Calculated properties

Sc2In4AlGaN8 (Amm2)
functional: DFT (PBE)
remark: doubtful: the cell and its end members may not have kept one structure
energy of mixing from ScIn2GaN4 and ScIn2AlN4 in the Cmmm structure: -4.683 meV/atom